Computed values

| compound | system | theory | remark | molecular adsorption energy (negative if bound) [eV] |
|---|---|---|---|---|
| non-crystalline SiO<sub>2</sub> with 4.1 surface OH groups per square nanometer | TaCl5 adsorbed, 1.45 nm² supercell | HSE06-D3(BJ)//r²SCAN+rVV10 | not checked against measurements; one patch of a glass that a learned potential made; the slab has a lower form | -1.23 |